Computed values

| formula | system | method | remark | result |
|---|---|---|---|---|
| gas-phase ion-pair formation e⁻ + AlH2(hmds) → AlH(hmds)⁺ (rearranged) + H⁻ + e⁻ | hmds: bis(trimethylsilyl)amido | PBE0-D3(BJ)//ωB97X-D3(BJ) | not checked against measurements | thermodynamic threshold energy at 0 K 8.41 eV |
| orthorhombic Pca2₁ HfO2 | clamped to the polar phase's (001) plane at 0% biaxial strain, in its own lowest orientation | r2SCAN+rVV10 | - | mean atomic charge of Hf from Bader analysis 2.73 e; mean atomic charge of O from Bader analysis -1.37 e |
| gaseous SeEtF | name: ethylfluoroselenium | binary-encounter-Bethe (BEB) theory on Hartree-Fock orbitals with an ωB97M-V threshold | not checked against measurements | maximum total ionisation cross section by electron impact 9.97 Å²; incident electron energy at maximum ionization cross section 77 eV |
| α-cristobalite SiO2(101) with 4.9 single silanols per nm² | reaction O-Sn(NMe2)3* + O → O-Sn(NMe2)2(NMeCH2)* + OH (hydrogen abstraction by a radical; following O-H* + Sn(NMe2)4 → O-Sn(NMe2)3* + HNMe2; the grafted Sn is bonded to one O of the surface), 1.63 nm² cell | ωB97M-V//r2SCAN+rVV10 | not checked against measurements | energy of the separated products relative to the separated reactants, at the best site found -0.48 eV |